| Crystal | System | Functional | Remark | Al 2p3/2 relative binding energy (substrate line set to zero) [eV] |
|---|---|---|---|---|
| bare AlN(10-10) | surface Al atom (bonded to 3 N, and to I of the adsorbate; level with the adsorbate-free surface's top heavy atom) beside intact adsorbed SiH2I2, coverage 1.08 per nm² | HSE06 ΔSCF on r²SCAN+rVV10 geometries | its lab check passed, but had no case like this; at best metastable, as a reacted form is lower | 0.46 |